Calculated properties

| Compound | Symmetry | System | observed | Functional | Remark | Hole mobility at 300 K (along c) [cm²/(V s)] |
|---|---|---|---|---|---|---|
| tetragonal AlBP<sub>2</sub> | P-4m2 | - | - | PBEsol on HSE06 bands+SOC | doubtful | 387.8 |
| wurtzite BP | P63mc | at 2 GPa | BP (sphalerite, F-43m) at ambient pressure: hole mobility = 70 cm²/(V s) (300 K, low-temperature form) | PBEsol on HSE06 bands+SOC | - | 1652 |
| wurtzite GaP | P63mc | - | GaP (phase not stated): hole mobility = 150 cm²/(V s) (298 K, intrinsic, nominal value) | PBEsol on HSE06 bands+SOC | - | 171.0 |